Formula	Space group	Theory	Result
RaAl2As2O7	R32	r²SCAN	electron mass (in the ab plane) 1.4 m_e; electron mass (along c) 3.1 m_e
Br8 H2 Tl1 U1	P-1, No. 2	r²SCAN+rVV10	electron mass (at 5° from c) 4.2 m_e; electron mass (at 5° from the normal to the ac plane) 29 m_e
O8 Rb1 Se2 Y1	P-3, No. 147	r²SCAN	electron mass (in the ab plane) 0.62 m_e; electron mass (along c) 0.70 m_e
olivine lithium iron(II) phosphate	-	r²SCAN+U	electron mass (along c) 14 m_e
Ga1 O8 Pa1 V2	Cmmm, No. 65	r²SCAN	electron mass (along a) 8.2 m_e; electron mass (along b) 14 m_e
Cu1 Fe1 H6 Li3	R-3m, No. 166	r²SCAN	electron mass (in the ab plane) 0.83 m_e; electron mass (along c) 0.68 m_e
Au3 C6 Cs2 N6 Na1	P6₃/mmc, No. 194	r²SCAN	electron mass (in the ab plane) 0.31 m_e; electron mass (along c) 2.5 m_e
KMgAsI6	P312	r²SCAN+rVV10	electron mass (in the ab plane) 1.5 m_e; electron mass (along c) 0.84 m_e
Li3 S6 Sm1 Y2	C2/m, No. 12	r²SCAN	electron mass (along b) 0.46 m_e; electron mass (along a) 0.46 m_e; electron mass (normal to the ab plane) 0.56 m_e
vysotskite (palladium monosulfide)	-	r²SCAN	electron mass (in the ab plane) 0.46 m_e; electron mass (along c) 0.38 m_e
Ba1 S1 Se1 Sr1	R3m, No. 160	r²SCAN+rVV10	electron mass (in the ab plane) 0.42 m_e; electron mass (along c) 0.43 m_e
Cu1 Mg1 O8 Pu2	Cmmm, No. 65	r²SCAN	electron mass (along a) 1.1 m_e; electron mass (along b) 1.6 m_e; electron mass (along c) 3.2 m_e